Calculated properties

At the CCSD(T)//ωB97X-D3(BJ) level, dissociative ionization of gas-phase ReOF2 by electron impact to give ReF2⁺ + O + 2e⁻ (remark: not checked against measurements; some of this molecule's thresholds have a large triples correction) shows a thermochemical reaction threshold ΔE(0 K) of 15.96 eV.

According to PBE0-D3(BJ)//ωB97X-D3(BJ), the gas-phase dissociative electron attachment e⁻ + PhEt → C8H9⁻ (SMILES C[CH]c1ccccc1) + H (parent molecule: ethylbenzene) (remark: not checked against measurements) has a thermochemical reaction threshold ΔE(0 K) of 2.82 eV.

At the CCSD(T)//ωB97X-D3(BJ) level, electron attachment to an isolated TeH(SH) molecule with dissociation into neutral TeH and the SH⁻ anion (remark: not checked against measurements) shows a thermochemical reaction threshold ΔE(0 K) of -0.18 eV.

At the PBE0-D3(BJ)//ωB97X-D3(BJ) level, the gas-phase ion-pair formation e⁻ + SiH(OEt)3 → SiH(OEt)2⁺ + OEt⁻ + e⁻ (remark: not checked against measurements) shows a thermochemical reaction threshold ΔE(0 K) of 9.67 eV.

At the B2GP-PLYP-D3(BJ)//ωB97X-D3(BJ) level, the gas-phase dissociative ionization e⁻ + SnCl(OEt) → SnCl + OEt⁺ (rearranged) + 2 e⁻ (remark: not checked against measurements) shows a thermochemical reaction threshold ΔE(0 K) of 9.81 eV.

According to CCSD(T)//ωB97X-D3(BJ), the gas-phase dissociative ionization e⁻ + tBuCHO → CH3C(CH2)(CH3)CHO + H⁺ + 2 e⁻ (parent molecule: 2,2-dimethylpropanal) has a thermochemical reaction threshold ΔE(0 K) of 17.91 eV.

At the ωB97M-V//ωB97X-D3(BJ) level, the electron-impact fragmentation of SiH3I gas into the cation SiH3⁺ and the atomic anion I⁻ (remark: not checked against measurements) shows a thermochemical reaction threshold ΔE(0 K) of 8.16 eV.

According to r2SCAN-D4//ωB97X-D3(BJ), dissociative ionization of gas-phase GaFBr by electron impact to give GaF⁺ + Br + 2e⁻ (remark: not checked against measurements) has a thermochemical reaction threshold ΔE(0 K) of 12.07 eV.

At the ωB97M-V//ωB97X-D3(BJ) level, the gas-phase ion-pair formation e⁻ + GaMe2(OH) → GaMe2⁺ + OH⁻ + e⁻ (remark: not checked against measurements) shows a thermochemical reaction threshold ΔE(0 K) of 8.83 eV.

At the ωB97M-V//ωB97X-D3(BJ) level, the gas-phase dissociative electron attachment e⁻ + C6H6 → Ph⁻ + H (parent molecule: benzene) (remark: not checked against measurements) shows a thermochemical reaction threshold ΔE(0 K) of 3.71 eV.

At the PBE0-D3(BJ)//ωB97X-D3(BJ) level, the gas-phase electron-impact dissociative ionization TiH2Cl + e⁻ → TiH2⁺ (rearranged) + Cl + 2e⁻ (remark: not checked against measurements) shows a thermochemical reaction threshold ΔE(0 K) of 11.50 eV.

According to CCSD(T)//ωB97X-D3(BJ), the gas-phase dissociative ionization e⁻ + SiH2(iPr) → SiH2 + iPr⁺ + 2 e⁻ (remark: not checked against measurements) has a thermochemical reaction threshold ΔE(0 K) of 9.85 eV.

At the B2GP-PLYP-D3(BJ)//ωB97X-D3(BJ) level, the gas-phase dissociative electron attachment e⁻ + Hf(SiMe3)(OMe)3 → Hf(OMe)3⁻ + SiMe3 (remark: not checked against measurements) shows a thermochemical reaction threshold ΔE(0 K) of 2.50 eV.

According to CCSD(T)//ωB97X-D3(BJ), the gas-phase dissociative electron attachment e⁻ + AlMeI2 → AlMeI + I⁻ (remark: not checked against measurements) has a thermochemical reaction threshold ΔE(0 K) of 0.58 eV.

According to PBE0-D3(BJ)//ωB97X-D3(BJ), the gas-phase dissociative electron attachment e⁻ + GaMeF → GaMe + F⁻ (remark: not checked against measurements) has a thermochemical reaction threshold ΔE(0 K) of 0.79 eV.

At the r2SCAN-D4//ωB97X-D3(BJ) level, the gas-phase dissociative ionization e⁻ + ZrCpMe2 → ZrMe2 + Cp⁺ + 2 e⁻ (remark: not checked against measurements; a ground state's spin is unsure) shows a thermochemical reaction threshold ΔE(0 K) of 12.49 eV.

At the CCSD(T)//ωB97X-D3(BJ) level, the gas-phase dissociative ionization e⁻ + SiEtF → SiEt⁺ + F + 2 e⁻ (remark: not checked against measurements) shows a thermochemical reaction threshold ΔE(0 K) of 13.13 eV.

At the ωB97M-V//ωB97X-D3(BJ) level, gas-phase Mn(CO)4⁺ production via e⁻ + Mn(CO)5 → Mn(CO)4⁺ + CO + 2e⁻ (remark: not checked against measurements; far from the other functionals; a ground state's spin is unsure) shows a thermochemical reaction threshold ΔE(0 K) of 8.18 eV.

At the ωB97M-V//ωB97X-D3(BJ) level, the ionizing electron–W(C2H4)(CO)4 collision producing W(C2H4)(CO)3 + CO⁺ + 2e in the gas phase (remark: not checked against measurements) shows a thermochemical reaction threshold ΔE(0 K) of 16.07 eV.

At the PBE0-D3(BJ)//ωB97X-D3(BJ) level, the Mo(N2)⁻ + CO⁺ ion-pair channel of gas-phase Mo(CO)(N2) under electron impact (remark: not checked against measurements; a ground state's spin is unsure) shows a thermochemical reaction threshold ΔE(0 K) of 15.07 eV.

According to ωB97M-V//ωB97X-D3(BJ), the gas-phase dissociative electron attachment e⁻ + VCl3(NHMe) → VCl2(NHMe) + Cl⁻ (remark: not checked against measurements) has a thermochemical reaction threshold ΔE(0 K) of -0.32 eV.

At the B2GP-PLYP-D3(BJ)//ωB97X-D3(BJ) level, the gas-phase dissociative ionization e⁻ + Ge(OH)(dmap) → Ge(dmap) + OH⁺ + 2 e⁻ (dmap: 1-dimethylamino-2-propoxo) (remark: not checked against measurements) shows a thermochemical reaction threshold ΔE(0 K) of 17.33 eV.

According to ωB97M-V//ωB97X-D3(BJ), e + CrF → Cr+ + F- + e (ion-pair production, gas phase) (remark: not checked against measurements) has a thermochemical reaction threshold ΔE(0 K) of 8.40 eV.

According to CCSD(T)//ωB97X-D3(BJ), the gas-phase dissociative electron attachment e⁻ + RhH(CO)2 → Rh(CO)2 + H⁻ (remark: not checked against measurements) has a thermochemical reaction threshold ΔE(0 K) of 2.26 eV.

According to r2SCAN-D4//ωB97X-D3(BJ), the gas-phase dissociative electron attachment e⁻ + AlH2(iBu) → AlH2⁻ + iBu (remark: not checked against measurements) has a thermochemical reaction threshold ΔE(0 K) of 2.08 eV.

At the B2GP-PLYP-D3(BJ)//ωB97X-D3(BJ) level, the gas-phase DEA channel TaCl4(NH2) + e⁻ → TaCl4⁻ + NH2 (remark: not checked against measurements; a ground state's spin is unsure) shows a thermochemical reaction threshold ΔE(0 K) of 1.99 eV.

According to r2SCAN-D4//ωB97X-D3(BJ), the gas-phase dissociative electron attachment e⁻ + 4-CF3C6H4NH2 → C7H4F3 (SMILES FC(F)(F)c1cc[c]cc1) + NH2⁻ (parent molecule: 4-(trifluoromethyl)aniline) (remark: not checked against measurements) has a thermochemical reaction threshold ΔE(0 K) of 3.75 eV.

According to CCSD(T)//ωB97X-D3(BJ), electron-impact ion-pair formation from gas-phase SiF(SH) yielding SiF⁺ and SH⁻ (remark: not checked against measurements) has a thermochemical reaction threshold ΔE(0 K) of 8.83 eV.

According to B2GP-PLYP-D3(BJ)//ωB97X-D3(BJ), Cl atom elimination from AsCl2(SH) upon gas-phase electron capture to leave the AsCl(SH)⁻ anion (remark: not checked against measurements) has a thermochemical reaction threshold ΔE(0 K) of 1.31 eV.

According to PBE0-D3(BJ)//ωB97X-D3(BJ), the gas-phase dissociative electron attachment e⁻ + InMe2(CH2Ph) → InMe(CH2Ph) + CH3⁻ (remark: not checked against measurements) has a thermochemical reaction threshold ΔE(0 K) of 2.60 eV.

According to ωB97M-V//ωB97X-D3(BJ), the electron-impact fragmentation of RuO2I gas into the cation RuO2⁺ and the atomic anion I⁻ (remark: not checked against measurements) has a thermochemical reaction threshold ΔE(0 K) of 9.03 eV.

At the ωB97M-V//ωB97X-D3(BJ) level, the ionizing electron–Fe(CO)4(OH2) collision producing Fe(CO)3(OH2) + CO⁺ + 2e in the gas phase (remark: not checked against measurements; the double hybrid and the other functionals disagree) shows a thermochemical reaction threshold ΔE(0 K) of 15.07 eV.